According to DFT-HSE06, hexagonal BaHfAs₂ (P6₃/mmc) has a lowest Γ-point phonon frequency excluding acoustic modes (imaginary reported as negative) of 47.72 cm^-1. At the DFT-r2SCAN level, Nb2CuCS2 (P3m1) (-1.5% biaxial strain in the (11-20) plane) shows a lowest Γ-point phonon frequency excluding acoustic modes (imaginary reported as negative) of 96.91 cm^-1. At the DFT-PBEsol level, orthorhombic Ag₃CuNi₂Sn₂ (Amm2) shows a lowest Γ-point phonon frequency excluding acoustic modes (imaginary reported as negative) of 66.36 cm^-1. According to DFT-PBEsol, tetragonal SrCuSeF (P4/nmm) (-2% axial strain in the [110] direction) has a lowest Γ-point phonon frequency excluding acoustic modes (imaginary reported as negative) of 47.61 cm^-1. At the DFT-PBEsol level, orthorhombic Ca₂Cu₂In (Immm) shows a lowest Γ-point phonon frequency excluding acoustic modes (imaginary reported as negative) of 87.64 cm^-1. According to PET-OMAD-S (machine-learned potential), hexagonal Zr₂InN (P6₃/mmc) (+2% (112̄0) biaxial strain) has a lowest Γ-point phonon frequency excluding acoustic modes (imaginary reported as negative) of 56.56 cm^-1. At the DFT-PBEsol level, tetragonal Bi₂O₂Se (I4/mmm) (+3% (100) biaxial strain) shows a lowest Γ-point phonon frequency excluding acoustic modes (imaginary reported as negative) of -26.43 cm^-1. According to DFT-r2SCAN, trigonal TiMoGeC₃ (P3m1) (+1.6% biaxial (0001) strain at constant perpendicular cell length) has a lowest Γ-point phonon frequency excluding acoustic modes (imaginary reported as negative) of 65.25 cm^-1. According to HSEsol, Ti4Ni4In2BiSb (I-4) (-1% biaxial strain in the (001) plane) has a lowest Γ-point phonon frequency excluding acoustic modes (imaginary reported as negative) of 95.94 cm^-1. At the DFT-PBEsol level, cubic NaKS (F4̄3m) shows a lowest Γ-point phonon frequency excluding acoustic modes (imaginary reported as negative) of 137.9 cm^-1, a mean clamped-ion dielectric constant of 3.405, a polarization-averaged long-wavelength refractive index of 1.845 and a linear birefringence (e-ray index minus o-ray index) of 0.000. According to GFN1-xTB (tight binding), Pb4SSe2Te (P4/mmm) (-0.5% biaxial strain in the (001) plane) has a lowest Γ-point phonon frequency excluding acoustic modes (imaginary reported as negative) of -129.3 cm^-1. According to DFT-r2SCAN, cubic SrMgIn₂ (Fm3̄m) has a lowest Γ-point phonon frequency excluding acoustic modes (imaginary reported as negative) of 71.09 cm^-1.